Q: What does r2SCAN with half a core hole give for an O atom (neighbours Zn at 1.97 Å (which has 4 O), Zn at 2.03 Å (4 O), In at 2.11 Å (6 O), In at 2.19 Å (6 O)) in InGaZnO4 in the amorphous phase (defect-free, quenched sample 1, 1 eV broadening, energy scale calibrated to ZnO's measured peak) (remark: such values missed their lab check; a learned potential made the glass)?
A: The leading-edge position of the O K-edge XAS at σ_abs = 0.25 Mb is 531.49 eV, the centre of gravity of the oxygen K-edge X-ray absorption spectrum over 528–548 eV is 538.81 eV, the photon energy of the 1st of 3 absorption maxima at the oxygen K edge is 533.7 eV, the energy position of oxygen K-edge XANES peak 2 of 3 is 538.8 eV and the O K-edge absorption peak energy (3rd of 3 peaks) is 542.2 eV.